Simulation summary

* CuPbCaO3 (Imm2), under 2.5 GPa: PBE V/N 14.2 A^3/atom
* YMg2CP (P4mm): SCAN V/N 18.2 A^3/atom